Computed values

GGA-PBEsol gives CrRb3H6 [Fm-3m, no. 225] a volume of 16.6 Å³/atom.